Within r2SCAN, Cs2K3LiO2Te [P-4m2] is found to have a lattice constant a of 5.699 Å, a lattice constant c of 9.094 Å, a density of 3.090 g/cm³ and a mean distance to the nearest neighbour of 2.583 Å. A 2D form of TlI was studied in r2SCAN, where its lattice constant a equals 4.963 Å, its mean distance to the nearest neighbour equals 3.292 Å and its height between the outermost atoms equals 3.475 Å. InGa2P3 [P3m1] (at 1.5 GPa) was studied in PBEsol, where its lattice constant a equals 3.919 Å, its lattice constant c equals 9.653 Å, its density equals 4.489 g/cm³, its mean distance to the nearest neighbour equals 2.366 Å and its mean distance from the P site to its 4 nearest neighbours equals 2.406 Å. Within PBE, Al2NiRu [P4/mmm] (+1.5% biaxial strain in the (001) plane) is found to have a lattice constant a of 3.047 Å, a lattice constant c of 5.667 Å, a density of 6.747 g/cm³, a mean distance to the nearest neighbour of 2.576 Å, a shortest distance from Al to its first shell of neighbours of 2.574 Å and a longest distance from Al to its first shell of neighbours of 3.047 Å. ferroelectric NbLiO3 [R3c] (-3% biaxial strain in the (11-20) plane) was studied in PBEsol, where its lattice constant a equals 5.044 Å, its lattice constant c equals 13.40 Å, its density equals 4.869 g/cm³, its mean distance to the nearest neighbour equals 1.899 Å, its shortest distance from Nb to its first shell of neighbours equals 1.866 Å and its longest distance from Nb to its first shell of neighbours equals 2.121 Å. In the lab, unstrained NbLiO3 (R3c) shows a = 5.15, c = 13.864 Å (single crystal, 298 K, congruent composition). In the lab, unstrained NbLiO3 (trigonal 3m, R3c) shows a density of 4.64 g/cm³ (single crystal). In4Te2SeS [P3m1] (-2% biaxial strain in the (0001) plane) was studied in PBE+D3(BJ), where its lattice constant a equals 4.066 Å, its lattice constant c equals 17.19 Å, its density equals 5.571 g/cm³, its mean distance to the nearest neighbour equals 2.707 Å, its shortest distance from Se to its first shell of neighbours equals 2.669 Å and its longest distance from Se to its first shell of neighbours equals 2.669 Å. Within PBE, LiBGeO4 [I-4] is found to have a lattice constant a of 4.551 Å, a lattice constant c of 6.989 Å, a density of 3.541 g/cm³ and a mean distance to the nearest neighbour of 1.603 Å. In the lab, LiBGeO4 (I-4) shows a = 4.501, c = 6.898 Å. HoNi4In4Ga4 [I4/mmm] was studied in PBE, where its lattice constant a equals 9.010 Å and its lattice constant c equals 5.478 Å. Within rev-vdW-DF2, Ge4S2SeTe [Pm] is found to have a lattice constant a of 4.457 Å, a lattice constant b of 3.868 Å, a lattice constant c of 11.03 Å, a density of 4.900 g/cm³, a mean distance to the nearest neighbour of 2.504 Å and a β of the conventional cell of 90.31 °. Within PBE, Co6NbTa [P4/mmm] (at 8 GPa) is found to have a lattice constant a of 3.600 Å, a lattice constant c of 7.200 Å, a density of 11.16 g/cm³, a mean distance to the nearest neighbour of 2.543 Å, a shortest distance from Ta to its first shell of neighbours of 2.546 Å and a longest distance from Ta to its first shell of neighbours of 2.549 Å. Within PBE+D3(BJ), VMoW2S8 [Pmm2] (+1.5% biaxial strain in the (010) plane) is found to have a lattice constant a of 3.198 Å, a lattice constant b of 11.86 Å, a lattice constant c of 5.543 Å, a density of 6.092 g/cm³, a mean distance to the nearest neighbour of 2.388 Å and a shortest distance from W to its first shell of neighbours of 2.392 Å. Si6C5Ge [P3m1] was studied in rev-vdW-DF2, where its lattice constant a equals 3.064 Å, its lattice constant c equals 18.17 Å, its density equals 3.386 g/cm³ and its mean distance to the nearest neighbour equals 1.935 Å. rock-salt LaS [Fm-3m] (at 1.5 GPa) was studied in PBEsol, where its lattice constant a equals 5.773 Å, its density equals 5.903 g/cm³, its mean distance to the nearest neighbour equals 2.886 Å, its shortest distance from La to its first shell of neighbours equals 2.886 Å, its longest distance from La to its first shell of neighbours equals 2.886 Å and its change in volume equals -1.599 %. When LaS (Fm-3m) at ambient pressure is measured, a = 5.85 Å. When LaS (cubic, Fm-3m) at ambient pressure is measured, the density is 5.75 g/cm³. Within r2SCAN, SnSiO4 [P2] is found to have a lattice constant a of 5.741 Å, a lattice constant b of 5.263 Å, a lattice constant c of 8.394 Å, a density of 4.180 g/cm³, a mean distance to the nearest neighbour of 1.713 Å and a β of the conventional cell of 97.97 °. FeNaKF4 [I4mm] (-1% uniaxial strain along [001]) was studied in PBEsol, where its lattice constant a equals 4.143 Å, its lattice constant c equals 11.97 Å, its density equals 3.133 g/cm³, its mean distance to the nearest neighbour equals 2.107 Å, its shortest distance from K to its first shell of neighbours equals 2.410 Å and its longest distance from K to its first shell of neighbours equals 2.950 Å. Within r2SCAN, AlBNAs [R3m] (at 2 GPa) is found to have a lattice constant a of 2.976 Å, a lattice constant c of 39.30 Å, a density of 4.190 g/cm³ and a mean distance to the nearest neighbour of 1.879 Å.